Computed values

harmonic transition-state theory on optB88-vdW//rev-vdW-DF2 run on MoO₂Cl₂* dissociation to MoOCl₂* + O* on CO/Mo(110) with 7.1 CO species/nm², surface cell area 1.12 nm² (remark: the same calculation in rev-vdW-DF2 missed its lab check on clean surfaces' barriers; may be too fast, as any rise to the separated fragments isn't counted) finished: log10 of the reactive sticking coefficient at 300 °C, neglecting site blocking by the layer = 0.0
harmonic transition-state theory on RPBE//rev-vdW-DF2 run on reaction Ru(dmpd)2* → Ru(dmpd)* + dmpd* on Ru(10-15) precovered with 5.9 O per nm², 1.69 nm² cell, dmpd: 2,4-dimethylpentadienyl (remark: the layer rearranges into a higher form than its reference, and a lower one may exist; the search may have missed a lower arrangement of the layer; only an estimate, as no saddle converged; may be too fast, as any rise to the separated fragments isn't counted; DFT didn't follow the whole path) finished: log10 of the reactive sticking coefficient at 300 °C, neglecting site blocking by the layer = -15.8